Simulation summary

NiGe(BO3)2 (R-3), temperature: 300 by Boltzmann equation in r2SCAN+U -> mean phonon Γ/ω at 300 K (r2SCAN+U BTE) 0.86 %, wave-like tunneling fraction of the lattice thermal conductivity at 300 K from the Boltzmann transport equation with r2SCAN+U 1.31 %